Calculated properties

Calculations on the (110) surface of Pd5Ag [P4/mmm] (11.7 Å film) with r2SCAN+SOC yield a work function Φ of 4.94 eV.
Calculations on the Pt$_{Ni}$ defect (site 1 of 2) in rhombohedral SrNi$_4$O$_8$ [#166] (1 in 8) with HSE06 yield a theoretical largest eigenvalue gap in the neighborhood of the Fermi level of 0.838 eV, a theoretical gap between the highest occupied and lowest unoccupied levels of 0.000 eV, a total spin magnetic moment of the cell of 4 Bohr magnetons and a largest on-site spin moment of 1.693 Bohr magnetons.
Calculations on rhombohedral InAlO$_3$ [#161] with SevenNet-l3i5 (machine-learned potential) yield an E$_f$ of -2.23 eV/atom.
With r2SCAN+rVV10, we obtain for trigonal Cs$_2$CoSeSF [#156] (remark: doubtful) a reciprocal of the direction-averaged inverse hole effective mass of 3.991 m_e.
Calculations on a 2D sheet of monoclinic Ca$_2$MnBr$_6$ [#12] (2 layers) with rVV10 yield a cleavage energy E$_{cl}$ of 0.24 J/m2.
Calculations on tetragonal HfTaMn$_2$ [#123] with PBEsol yield a polycrystalline longitudinal sound velocity of 4.982 km s⁻¹, a S-wave velocity of the polycrystalline material of 2.604 km s⁻¹ and a Debye temperature derived from elastic moduli of 355.9 K.
With rVV10, we obtain for a 2D sheet of rhombohedral titanium dichloride [#160] (1 layer) a reciprocal of the direction-averaged inverse hole effective mass of 0.655 m_e.
With PBEsol, we obtain for rhombohedral SrPdBi$_2$O$_6$ [#146] a theoretical largest eigenvalue gap in the neighborhood of the Fermi level of 0.985 eV and a theoretical gap between the highest occupied and lowest unoccupied levels of 0.985 eV.
With r²SCAN, we obtain for Ir substituting for Zn in ZnTe [P6422] (1 in 12) a lattice parameter a of 4.235 Å, a unit-cell parameter c of 9.780 Å, a mean distance between the dopant and its 4 nearest neighbours of 2.735 Å and a volume change per atom of -2.017 %.
With PBEsol, we obtain for the Ga$_{Si}$ defect in gittinsite (CaZrSi$_2$O$_7$) (1 in 6) a substitutional energy of 5.61 eV.
Calculations on the (11-20) surface of CaRuGa2 [R-3m] (6.3 Å film) with PBEsol yield a density of electronic states g(E) within roughly 0.2 eV on either side of the Fermi level of 0.795 states/eV per atom.
With PBEsol, we obtain for Ti3Ga [Pm-3m] an E$_f$ of -0.34 eV/atom.
Calculations on monoclinic Mg$_3$SnSSe$_3$ [#8] with WC yield a volume per atom of 21.8 Å³/atom.
Calculations on the (001) surface of CrPd2Au6 [C2/m] (18.2 Å film) with r²SCAN (remark: not the ground state) yield a work function Φ of 5.09 eV.
Calculations on orthorhombic V$_2$MoB$_4$(100) [#71] (6.0 Å film) with HSE06 yield a theoretical E$_{gap}$ of 0.00 eV.
With LAK, we obtain for In4AlSb5 [I-4m2] an E$_f$ of -0.30 eV/atom.